crystal & symmetry & theory & ΔHf [eV atom⁻¹] \\
\hline
Sn3Si2C4Ge & P1 & PET-OMat-S+D3(BJ) (machine-learned potential) & 0.43 \\